Q: What does HISS+SOC give for RbNa2AuO2 in Pnnm, #58?
A: The theoretical E_gap is 3.72 eV.